Computed values

Formula & Symmetry & Case & Theory & Remark & Result \\
\hline
Y in place of Hf paired with a vacancy of O at the 180° domain wall on (010) in polar orthorhombic (Pca21) Hf0.5Zr0.5O2 & - & with the tetragonal pattern kept and the polar layers in register, cations ordered in planes that alternate along c, charge +1, defect at (0, 0, 0) and (0.25, -0.25, 0.25) of the non-polar parent's cell, 3-fold O site, one defect per 53 Å² of wall, wall moving with oxygen staying in its cation tetrahedron & r2SCAN on r2SCAN+rVV10 geometries & not checked against measurements & domain-wall motion barrier without the defect, for the same wall area 0.158 eV \\
InGaZnO₄ (indium gallium zinc oxide) & P2/m, no. 10 & Au-for-Ga substitution, cation-ordered structure, total magnetic moment 0 μB for q = 0 and 1 μB for q = -1 & HSE06 + one-dimensional multiphonon theory & other routes probably dominate; such values missed their lab check badly, and real capture can be far faster & hole-capture cross section of the -1 charge state at 300 K, direct multiphonon process 3.7e-21 cm²; hole-capture cross section of the -1 charge state at 150 K, direct multiphonon process 2.6e-22 cm²; hole-capture cross section of the -1 charge state at 450 K, direct multiphonon process 4.1e-20 cm²; direct multiphonon rate coefficient for hole capture at T = 300 K into the defect with initial charge q = -1 3e-14 cm³/s; Ea of the hole-capture cross-section σp(T) around 300 K (initial charge state q = -1) 0.14 eV \\
gas-phase reaction SbH2(NMe2) → SbH + HNMe2 & - & - & transition-state theory on CCSD(T)//PBE0-D3(BJ) & not checked against measurements; the products need a change of spin & log10(k∞/s⁻¹) at 200 °C -4.9; log10(k∞/s⁻¹) at 300 °C -1.7; log10(k∞/s⁻¹) at 400 °C 0.5 \\
pair of neutral K and La atoms in vacuum & - & lowest electronic state found, relative to the separated-atom limit & scalar-relativistic ωB97M-V & not checked against measurements & interaction energy at a separation of 0.6 Å 1021.7 eV; interaction energy at a separation of 0.7 Å 612.7 eV; interaction energy at a separation of 0.8 Å 393.6 eV; interaction energy at a separation of 0.9 Å 265.0 eV; interaction energy at a separation of 1 Å 182.2 eV; interaction energy at a separation of 1.1 Å 124.4 eV \\
4H-SiC & P63mc & interstitial B, 4H polytype, charge +2, spin 1/2, about C3v symmetry, nucleus: Si with 4 C at 1.88 to 1.91 Å, 3.93 Å from the atom with the most spin, mean of 3 alike & r2SCAN on HSE06 geometries & the isotropic part lacks core polarization & Si-29 contact hyperfine constant -7.16 MHz; silicon-29 dipolar hyperfine coupling constant (A∥ − A_iso)/2 -0.39 MHz \\
pair of neutral Fe and I atoms in vacuum & - & head-on approach along the lowest potential curve found, at the stated c.m. energy & scalar-relativistic Hartree-Fock & not checked against measurements & internuclear separation at closest approach for E = 1000 eV 0.622 Å; internuclear separation at closest approach for E = 3000 eV 0.4466 Å \\
6-atom aluminum nucleus on the graphene surface & - & lowest total energy among the structures sampled, no cluster-surface reaction & GGA-PBEsol & the same calculation in r2SCAN+rVV10 missed its lab check & average adatom–adatom binding energy per atom of the cluster, isolated-adatom reference (positive = attractive) 0.97 eV; E_form per atom (vs. bulk metal) 1.57 eV; binding energy per atom relative to free atoms (positive = bound) 2.23 eV; energy required to break up into separate 4- and 2-atom clusters on the surface 3.67 eV; energy required to break up into separate 3- and 3-atom clusters on the surface 3.85 eV \\
the gas-phase reaction HfHCl3 → HfHCl2 + Cl & - & - & ωB97M-V//PBE0-D3(BJ) & not checked against measurements & bond dissociation energy at 298 K (as an enthalpy) 523.0 kJ mol⁻¹; reaction Gibbs energy, ΔrG, at T = 298 K and p = 1 bar 480 kJ mol⁻¹; reaction Gibbs energy, ΔrG, at T = 500 K and p = 1 bar 450 kJ mol⁻¹; reaction Gibbs energy, ΔrG, at T = 700 K and p = 1 bar 420 kJ mol⁻¹ \\